{"formula": "Cd2ZnSe3", "sg": "Imm2", "case": "Br substituting for Se (next to 2 Cd and 2 Zn), 1 in 15", "xc": "DFT-LDA", "remark": "doubtful: it includes the strain energy of another functional's geometry", "ΔE_sub [eV]": 0.6}
{"formula": "thortveitite (Sc2Si2O7)", "sg": "C2/m", "case": "Nb substituting for Si, 1 in 8", "xc": "DFT (PBEsol)", "ΔE_sub [eV]": 2.6}
{"formula": "blue gold (AuIn2)", "case": "Cr-on-Au substitution (Cr_Au), 1 in 8", "xc": "r2SCAN meta-GGA", "ΔE_sub [eV]": 1.6}
{"formula": "Hf5Sn4", "sg": "P6_3/mcm, No. 193", "case": "Sb-on-Sn substitution (Sb_Sn) (8-fold site), 1 in 16", "xc": "DFT (PBEsol)", "ΔE_sub [eV]": -0.3}
{"formula": "Hg2ZnSe3", "sg": "P3m1, No. 156", "case": "Cl-on-Se substitution (Cl_Se) (next to 4 Hg), 1 in 12", "xc": "DFT (PBEsol)", "remark": "doubtful", "ΔE_sub [eV]": 0.0}
{"formula": "BaCa2Mg", "sg": "P4/mmm, No. 123", "case": "In-on-Mg substitution (In_Mg), 1 in 8", "xc": "PET-MAD-S 1.6 (machine-learned potential)", "ΔE_sub [eV]": -1.1}
{"formula": "Ba5SnGe2", "sg": "Fmmm, No. 69", "case": "Ca-on-Ba substitution (Ca_Ba) (14-fold site), 1 in 20", "xc": "HSE06 hybrid DFT", "ΔE_sub [eV]": -0.1}
{"formula": "AgCu2GaS4", "sg": "I-42m, No. 121", "case": "P-on-S substitution (P_S), 1 in 16", "xc": "HSE06 hybrid DFT", "ΔE_sub [eV]": 1.2}
{"formula": "La2ScTaO7", "sg": "Imma", "case": "Cd substituting for Sc, 1 in 4", "xc": "r2SCAN+rVV10", "ΔE_sub [eV]": 8.3}
{"formula": "Ni3AgCu2Sn2", "sg": "P-4m2", "case": "Zn substituting for Ag, 1 in 4", "xc": "DFT (PBEsol)", "ΔE_sub [eV]": -0.3}
{"formula": "In4Ga2PAs5", "sg": "C2, No. 5", "case": "Ti-on-In substitution (Ti_In) (next to 3 As and 1 P), 1 in 12", "xc": "DFT (PBEsol)", "ΔE_sub [eV]": 0.1}
{"formula": "Ga3AlN3As", "sg": "Pm, No. 6", "case": "Sn-on-Ga substitution (Sn_Ga) (site 4 of 6), 1 in 12", "xc": "HSE06 hybrid DFT", "ΔE_sub [eV]": 1.2}